Simulation summary

When the reaction MoCp(CO)2(NO)* + O* → Mo(cyclo[CCHCHCHCH])(CO)2(NO)* + OH* on Mo(110) precovered with 11.4 O per nm² (slab area 1.75 × 10⁻¹⁴ cm² per cell) is calculated with RPBE//rev-vdW-DF2 (remark: the layer has a lower arrangement that the search missed; the layer rearranges into a higher form than its reference, and a lower one may exist; the clean surface's cell may differ in width), the change in apparent activation energy relative to the clean surface, both measured from the gas phase is 3.86 eV.